Calculated properties

| Compound | Symmetry | Theory | Result |
|---|---|---|---|
| Br2ClTb | C2/m, monoclinic | r²SCAN+rVV10 | hole effective mass at 2° from [101] 0.85 m_0; hole effective mass at 2° from [10−1] 4.4 m_0; hole mass along the b-axis 5.7 m_0 |
| O4PSn | P21/c, monoclinic | r²SCAN | hole mass along the b-axis 4.2 m_0; hole band mass in a direction inclined at 8° to [001] 7.5 m_0; hole effective mass at 8 degrees from the direction perpendicular to the bc plane 12 m_0 |
| LiNa3O6TeZn | C2, monoclinic | r²SCAN | hole band mass in a direction inclined at 5° to [100] 6.1 m_0; hole mass along the b-axis 6.3 m_0; m* of holes at 5° from the normal to (001) 18 m_0 |
| Fr2CoF5 | Pmmm | r²SCAN+U | effective mass of holes in the c direction 44 m_0 |
| Cl2CsO6Rb | C2/c, monoclinic | r²SCAN | hole band mass in a direction inclined at 14° to [001] 8.2 m_0; hole effective mass at 14 degrees from the direction perpendicular to the bc plane 14 m_0; hole mass along the b-axis 29 m_0 |
| NaLiUCl6 | P-31c | r²SCAN+U | effective hole mass parallel to the ab plane 14 m_0 |
| F5Mn6O7 | P1, triclinic | r²SCAN+U | hole effective mass at 15° from [101] 3.2 m_0; hole effective mass at 23 degrees from the direction perpendicular to the bc plane 6.9 m_0; m_h* (13° from b) 9.1 m_0 |
| SrRhNpO6 (strontium rhodium neptunium oxide) | P-31c, trigonal | r²SCAN | effective hole mass parallel to the ab plane 2.8 m_0; effective mass of holes in the c direction 3.0 m_0 |
| RbKNaCl3 (rubidium potassium sodium chloride) | P21/m, monoclinic | r²SCAN+rVV10 | hole eff. mass (a direction) 0.72 m_0; hole mass along the b-axis 36 m_0 |
| F6K4O2 | P-1, triclinic | r²SCAN | hole band mass in a direction inclined at 2° to [100] 6.8 m_0 |
| Bi2O3 (bismuth oxide) | R-3c, rhombohedral | r²SCAN | effective hole mass parallel to the ab plane 0.92 m_0; effective mass of holes in the c direction 4.1 m_0 |
| ZnAs2O4 | P21/c | r²SCAN+rVV10 | hole effective mass at 2 degrees from the direction perpendicular to the bc plane 2.4 m_0; hole band mass in a direction inclined at 2° to [001] 4.0 m_0; hole mass along the b-axis 5.7 m_0 |